We ran r2SCAN meta-GGA on hexagonal NbPtAl (No. 194) and found that its width of hyperbolic range is 0.00 eV and its mean interband ε2 from 800 to 2500 nm is 43. We ran r2SCAN meta-GGA on orthorhombic Ca8Rh3Pt2 (No. 65) and found that its width of hyperbolic range is 0.00 eV and its mean interband ε2 from 800 to 2500 nm is 29. When rhombohedral Li3Pd3Al2 (No. 160) is calculated with r2SCAN meta-GGA, the width of hyperbolic range is 0.00 eV and the mean interband ε2 from 800 to 2500 nm is 40. We ran r2SCAN meta-GGA on Ti10Al3Sb3 (P-62m) and found that its width of hyperbolic range is 0.00 eV and its mean interband ε2 from 800 to 2500 nm is 36. We ran r2SCAN meta-GGA on tetragonal Rh5SnSi (No. 123) and found that its width of hyperbolic range is 0.00 eV and its mean interband ε2 from 800 to 2500 nm is 54. We ran r2SCAN meta-GGA on tetragonal nickel trialuminide (No. 86) and found that its width of hyperbolic range is 0.00 eV and its mean interband ε2 from 800 to 2500 nm is 74. When orthorhombic Pd5PtSn4 (No. 71) is calculated with r2SCAN meta-GGA, the width of hyperbolic range is 0.00 eV and the mean interband ε2 from 800 to 2500 nm is 34. When rhombohedral YAu4Zn3 (No. 166) is calculated with r2SCAN meta-GGA, the width of hyperbolic range is 0.00 eV and the mean interband ε2 from 800 to 2500 nm is 41. We ran r2SCAN meta-GGA on monoclinic Nb2PdSn (No. 11) and found that its width of hyperbolic range is 0.00 eV and its mean interband ε2 from 800 to 2500 nm is 51. When orthorhombic Sr3Cu3Zn (No. 63) is calculated with r2SCAN meta-GGA, the width of hyperbolic range is 0.00 eV and the mean interband ε2 from 800 to 2500 nm is 49. When monoclinic In2Ga3Bi2 (No. 12) is calculated with r2SCAN+rVV10, the width of hyperbolic range is 0.00 eV and the mean interband ε2 from 800 to 2500 nm is 73. We ran r2SCAN meta-GGA on monoclinic In2Ga5 (No. 12) and found that its width of hyperbolic range is 0.00 eV and its mean interband ε2 from 800 to 2500 nm is 83. When tetragonal La2Zn2Sn (No. 127) is calculated with r2SCAN meta-GGA, the width of hyperbolic range is 0.00 eV and the mean interband ε2 from 800 to 2500 nm is 37. We ran r2SCAN meta-GGA on orthorhombic CaAu2In4 (No. 65) and found that its width of hyperbolic range is 0.00 eV and its mean interband ε2 from 800 to 2500 nm is 53. We ran r2SCAN meta-GGA on tetragonal Pd6PtAg (No. 123) and found that its width of hyperbolic range is 0.00 eV and its mean interband ε2 from 800 to 2500 nm is 58. When orthorhombic Ba4AgZn3 (No. 25) is calculated with r2SCAN meta-GGA, the width of hyperbolic range is 0.00 eV and the mean interband ε2 from 800 to 2500 nm is 30. We ran r2SCAN meta-GGA on orthorhombic Y2Ga3Al2 (No. 63) and found that its width of hyperbolic range is 0.00 eV and its mean interband ε2 from 800 to 2500 nm is 35. We ran r2SCAN meta-GGA on Ag2Au2Zn7 (Imm2) and found that its width of hyperbolic range is 0.00 eV and its mean interband ε2 from 800 to 2500 nm is 39. When tetragonal CaPt2AlSi (No. 119) is calculated with r2SCAN meta-GGA, the width of hyperbolic range is 0.00 eV and the mean interband ε2 from 800 to 2500 nm is 37. We ran r2SCAN meta-GGA on Pd2SbTe3 (P-3m1) and found that its width of hyperbolic range is 0.00 eV and its mean interband ε2 from 800 to 2500 nm is 55. When SrMg2Ga2 (I4/mmm) is calculated with r2SCAN meta-GGA, the width of hyperbolic range is 0.00 eV and the mean interband ε2 from 800 to 2500 nm is 15. We ran r2SCAN meta-GGA on tetragonal BaSrAl (No. 107) and found that its width of hyperbolic range is 0.00 eV and its mean interband ε2 from 800 to 2500 nm is 29. We ran r2SCAN meta-GGA on triclinic Pd2Pt5B2 (No. 2) and found that its width of hyperbolic range is 0.00 eV and its mean interband ε2 from 800 to 2500 nm is 43. We ran r2SCAN meta-GGA on tetragonal LuOs2Si2 (No. 139) and found that its width of hyperbolic range is 0.00 eV and its mean interband ε2 from 800 to 2500 nm is 27. When hexagonal CaAu2Sn (No. 194) is calculated with r2SCAN meta-GGA, the width of hyperbolic range is 0.00 eV and the mean interband ε2 from 800 to 2500 nm is 47. When AuTeSe (P3m1) is calculated with r2SCAN+rVV10, the width of hyperbolic range is 0.00 eV and the mean interband ε2 from 800 to 2500 nm is 63. We ran r2SCAN meta-GGA on tetragonal RuRhAl2 (No. 123) and found that its width of hyperbolic range is 0.00 eV and its mean interband ε2 from 800 to 2500 nm is 17. We ran r2SCAN+rVV10 on orthorhombic RbKPb2Bi2 (No. 44) and found that its width of hyperbolic range is 0.40 eV and its mean interband ε2 from 800 to 2500 nm is 35. We ran r2SCAN meta-GGA on orthorhombic Ca2Zn3Si (No. 69) and found that its width of hyperbolic range is 0.00 eV and its mean interband ε2 from 800 to 2500 nm is 35. When tetragonal CaLaIn2 (No. 123) is calculated with r2SCAN meta-GGA, the width of hyperbolic range is 0.00 eV and the mean interband ε2 from 800 to 2500 nm is 24. We ran r2SCAN meta-GGA on tetragonal Y4P3Se (No. 139) and found that its width of hyperbolic range is 0.00 eV and its mean interband ε2 from 800 to 2500 nm is 0.83. We ran r2SCAN meta-GGA on monoclinic Sr2Ag3Au2 (No. 12) and found that its width of hyperbolic range is 0.00 eV and its mean interband ε2 from 800 to 2500 nm is 28.